Simulation summary

We ran r²SCAN+U on LaNpCl₆ in P6̄, hexagonal and found that its Np atomic magnetic moment μ(Np) is 3.79 μ_B. When NiPdAu₂O₄ in C2/m, monoclinic is calculated with r²SCAN+U, the K0 is 164 GPa.